Task: estimate the DFT (r2SCAN) result for a (001) slab of Sr$_2$Te$_7$O$_{16}$ (C2, no. 5).
Answer: γ$_{surf}$ 0.47 J/m2

Task: estimate the DFT (r2SCAN) result for a (10$\bar{1}$1) slab of Mg$_4$P$_6$N$_{12}$Te (P6$_3$mc, no. 186) (remark: may be polar).
Answer: γ$_{surf}$ 1.47 J/m2

Task: estimate the r2SCAN+rVV10 result for a (130) slab of Be$_2$B$_3$C$_2$N$_7$ (P1, no. 1).
Answer: γ$_{surf}$ 2.61 J/m2

Q: What does DFT (r2SCAN) give for a (10$\bar{1}$2) slab of lutetium magnesium sulfide (LuMg$_2$S$_3$) (P$\bar{3}$m1, no. 164)?
A: The γ$_{surf}$ is 0.58 J/m2.

Q: What does r2SCAN+rVV10 give for a (110) slab of Al$_2$SbAs (I$\bar{4}$2d, no. 122)?
A: The γ$_{surf}$ is 0.84 J/m2.

Task: estimate the DFT (r2SCAN) result for a (101) slab of silver(II) oxide (P4$_2$/m, no. 84).
Answer: γ$_{surf}$ 0.71 J/m2

Task: estimate the DFT (r2SCAN) result for the (105) surface of NbW2 (I4/mmm).
Answer: γ$_{surf}$ 3.44 J/m2

Task: estimate the DFT (r2SCAN) result for the (113) surface of Ni4BeSi (P4mm).
Answer: γ$_{surf}$ 2.04 J/m2

Task: estimate the r2SCAN+D4 result for a (021) slab of germanium difluoride (P2$_1$2$_1$2$_1$, no. 19).
Answer: γ$_{surf}$ 0.24 J/m2

Task: estimate the DFT (r2SCAN) result for a (102) slab of ScAsS (P4/nmm, no. 129).
Answer: γ$_{surf}$ 0.21 J/m2

Q: What does DFT (r2SCAN) give for a (11$\bar{3}$) slab of Zr$_8$Tc intermetallic (C2/m, no. 12)?
A: The γ$_{surf}$ is 1.69 J/m2.

Task: estimate the DFT (r2SCAN) result for a (100) slab of TlAgGeTe$_3$ (Cc, no. 9).
Answer: γ$_{surf}$ 0.10 J/m2